First-principles data

With PBEsol+DMFT, we obtain for Mn4BC (I422) a largest lasting moment of a d shell in the paramagnet of 0.473 μB, a largest instantaneous moment of a d shell of 2.000 μB and a mass enhancement of the quasiparticles of 1.576. Calculations on Ti2S (P63/mmc) with PBEsol+DMFT yield a largest lasting moment of a d shell in the paramagnet of 0.103 μB, a largest instantaneous moment of a d shell of 1.616 μB and a mass enhancement of the quasiparticles of 1.201. Calculations on Nb6C2ON3 (Cm) with PBEsol+DMFT yield a largest lasting moment of a d shell in the paramagnet of 0.082 μB, a largest instantaneous moment of a d shell of 1.633 μB and a mass enhancement of the quasiparticles of 1.068. Calculations on NiAl2 (Immm) with PBEsol+DMFT yield a largest lasting moment of a d shell in the paramagnet of 0.035 μB, a largest instantaneous moment of a d shell of 0.943 μB and a mass enhancement of the quasiparticles of 1.091. Calculations on L12 Ni3Fe (Pm-3m) with PBEsol+DMFT yield a largest lasting moment of a d shell in the paramagnet of 2.563 μB and a largest instantaneous moment of a d shell of 2.773 μB. Calculations on WC-type niobium mononitride with PBEsol+DMFT yield a largest lasting moment of a d shell in the paramagnet of 0.042 μB and a largest instantaneous moment of a d shell of 1.568 μB. With PBEsol+DMFT, we obtain for L10 VPt a largest lasting moment of a d shell in the paramagnet of 0.356 μB, a largest instantaneous moment of a d shell of 1.943 μB and a mass enhancement of the quasiparticles of 1.400. Calculations on ZrNi2Si2 (I4/mmm) (+1.2% biaxial strain in the (001) plane) with PBEsol+DMFT yield a largest lasting moment of a d shell in the paramagnet of 0.057 μB, a largest instantaneous moment of a d shell of 0.965 μB and a mass enhancement of the quasiparticles of 1.138.